First-principles data

We ran r²SCAN on ScOI (P21/c) and found that its theoretical energy band gap is 2.33 eV.